Computed values

crystal; symmetry; system; method; result
Ni2CuIn2; P3m1; (11-20) surface, 8.4 Å film; HSE06; work function Φ 4.32 eV
Co3Pt4Cu; P4/mmm, no. 123; (110) facet, 7.6-Å-thick slab; optB88-vdW; net magnetization 0.91 μB/atom